When triclinic BaSr2NiS2O2 [#1] is calculated with GGA-PBEsol, the magnetization M is 0.25 Bohr magnetons per atom.

When monoclinic B2In2PAs3 [#8] is calculated with r²SCAN, the ΔH_f is 0.12 eV atom⁻¹.

We ran DFT-LDA on tetragonal Sr2ZnTe2F2 [#115] and found that its computed energy gap is 2.02 eV.

We ran GGA-PBEsol on cubic dicalcium silicide and found that its mean atomic volume is 29.7 Å³ per atom.

When orthorhombic FeB (iron monoboride) [#63] (+1.2% biaxial strain in the (001) plane) is calculated with r²SCAN (remark: without LO-TO splitting), the top zone-centre optical mode is 821 cm⁻¹.

We ran PET-OMat-S (machine-learned potential) on cubic V2MoRh [#225] and found that its ΔH_f is -0.21 eV atom⁻¹.

When orthorhombic In2Ga2N3As [#25] (on the lattice of In2Al2N3As) is calculated with r²SCAN, the min. optical phonon freq. at Γ (imag. as negative) is 59.57 cm⁻¹.

When tetragonal Ge2C [#119] is calculated with vdW-DF-cx, the electronic density of states near the Fermi level (within about 0.2 eV) is 0.047 states/eV per atom.

We ran r²SCAN on monoclinic Ti2MoS5Se [#8] (remark: doubtful: it includes the strain energy of another functional's geometry) and found that its ΔH_f is -1.15 eV atom⁻¹.

When hexagonal Ba2PdAuP2 [#187] is calculated with HSE, the ΔH_f is -1.04 eV atom⁻¹.

We ran MACE-MPA-0 (machine-learned potential) on monoclinic Ge6STe5 [#12] and found that its ΔH_f is -0.10 eV atom⁻¹.

We ran GGA-PBEsol on monoclinic Al2In2PAsSb2 [#8] (-1% uniaxial strain along [100]) and found that its mean atomic volume is 27.6 Å³ per atom.

When monoclinic ScInY2N4 [#12] is calculated with HSE, the min. optical phonon freq. at Γ (imag. as negative) is 112.8 cm⁻¹.

When tetragonal Ba4Hf3O10 [#139] (at 2 GPa) is calculated with r2SCAN0, the computed E_g^dir is 6.437 eV.

When tetragonal TiCu2Si [#123] is calculated with r²SCAN, the computed energy gap is 0.00 eV.

We ran DD-r2SCANH on rhombohedral InAl3As2Sb2 [#160] (+3% biaxial strain in the (0001) plane) and found that its computed energy gap is 1.07 eV.

When tetragonal Sc2AlN3 [#139] (at 1.5 GPa) is calculated with r²SCAN, the mean atomic volume is 10.5 Å³ per atom.

We ran DSH on tetragonal Rb2CdZrO4 [#82] and found that its computed energy gap is 6.01 eV.

When rhombohedral ZrGe2N4 [#160] is calculated with PET-OMAD-S+D3(BJ) (machine-learned potential), the min. optical phonon freq. at Γ (imag. as negative) is 104.0 cm⁻¹, the average lattice thermal conductivity at room temperature is 5.732 W/mK, the phonon thermal conductivity perpendicular to the c-axis at room temperature is 4.938 W/mK, the κ_L along the c axis at room temperature is 7.320 W/mK and the κ_l,avg (300 K, no isotope scattering) is 5.808 W/mK.

We ran revTPSS on tetragonal Sc2CuIn [#123] (at 1 GPa) and found that its mean atomic volume is 19.0 Å³ per atom.

When trigonal ZrTi2S5Se [#156] is calculated with r2SCAN+D3(BJ), the density ρ is 3.784 g cm⁻³, the mean NN distance is 2.481 Å, the lattice parameter a is 3.522 Å, the unit cell dimension c is 17.41 Å and the average distance from the Ti site to its 6 nearest neighbors is 2.469 Å.

When rhombohedral Ba2CdTeO6 [#148] (+1.2% biaxial strain in the (0001) plane) is calculated with r2SCAN+D3(BJ)-ATM, the E_strained − E_unstrained is 2.785 meV/atom and the ⟨σ_∥⟩ (tension positive) is 2.526 GPa.

We ran r²SCAN on orthorhombic Mo2CSi [#44] (remark: doubtful: the cells may differ in a second way, such as a distortion that only some of them made, so their differences needn't come from the stated change) and found that its electron-phonon coupling parameter is 0.851 and its 300 K electron mean free path is 2.592 nm.

We ran rev-vdW-DF2 on SbS2 [C2/m] and found that its maximum phonon frequency at Γ (simulation cell) is 446.6 cm⁻¹.

When trigonal Rh3NiGa2 [#164] is calculated with rMS-RPBEl, the magnetization M is 0.29 Bohr magnetons per atom.

When hexagonal TiBiS2 [#187] is calculated with WC, the electronic density of states near the Fermi level (within about 0.2 eV) is 0.761 states/eV per atom, the mean Fermi velocity ⟨v_F⟩ is 3.977 10⁵ m/s, the spin polarization near the Fermi level is -2.36 % and the maximum site-projected spin moment is 0.122 μB.

When tetragonal Cs2MoOBr5 [#107] is calculated with PBEsol+SOC, the maximum site-projected spin moment is 0.802 μB and the largest single-atom μ_orb (magnitude) is 0.023 μB.

We ran PET-OMat-S (machine-learned potential) on rhombohedral LaPtCu2 [#160] (on the lattice of LaNiCu2) and found that its min. optical phonon freq. at Γ (imag. as negative) is 92.81 cm⁻¹.

We ran MS2 on hexagonal CsBeP [#187] and found that its mean atomic volume is 24.0 Å³ per atom.

When orthorhombic Sr3Al2SnGe [#44] is calculated with SevenNet-l3i5 (machine-learned potential), the ΔH_f is -0.50 eV atom⁻¹.

We ran r2SCAN+SOC on LaTiIr2Ga [I-4m2] and found that its ΔH_f is -0.86 eV atom⁻¹.

We ran vdW-DF3-opt2 on Pd5SbGe [P4/mmm] and found that its electronic density of states near the Fermi level (within about 0.2 eV) is 0.381 states/eV per atom.